Calculated properties

2H-WSe$_2$, defect pair of a vacant selenium site and hydrogen in an interstitial position, 2H polytype, at the measured lattice, charge 0, Cs symmetry, local vibrational mode: the 2nd highest of 3, an asymmetric W-H-W stretch by hybrid DFT (HSE06) => harmonic wavenumber 1200 1/cm